crystal; space group; case; theory; remark; result
CaAgAuGeS₄; #5; -; BLYP; doubtful: it includes the strain energy of another functional's geometry; formation energy referenced to the I222 phases of CaAg₂GeS₄ and CaAu₂GeS₄ 3.040 meV/atom
Zn₅S₂SeTe₂(112̄0) surface; #160; 8.1 Å slab; HISS+SOC; -; valence band maximum below the vacuum level 6.13 eV
Ti₃Fe₈Al; #156; neutral vacancy on the Fe sublattice (V_{Fe}) (site 1 of 4), cell size N_atoms = 36; rMS-RPBEl; doubtful; "DOS near E_F (about ±0.4 eV) 0.723 states/eV per atom; spin polarisation of the electronic states near the Fermi level -13.15 %; total spin magnetic moment of the cell 36.38 μ_B; largest single-site spin moment (m_max) 2.465 μ_B"
Nb₃S₄; #176; Pt-for-Nb substitution (Pt_{Nb}), substituted fraction x = 1/12; DFT (PBEsol); -; DOS near E_F (about ±0.4 eV) 0.393 states/eV per atom
TaWS₂Se₂; -; Br-for-Se substitution (Br_{Se}) (next to 1 Ta and 2 W) in a sheet, substituted fraction x = 1/12; DFT (r2SCAN); -; DOS near E_F (about ±0.4 eV) 0.376 states/eV per atom
Ca2MgPt2; Immm; (100) surface, 4.3 Å film; DFT (r2SCAN); -; surface formation energy 0.95 J m-2
InAl₃N₂As₂(112̄0) surface; #156; 3.6 Å slab; DFT (PBEsol); -; surface formation energy 0.43 J m-2
Sc₄InBiN₂; #187; -; DFT (PBEsol); -; enthalpy of formation -1.29 eV/atom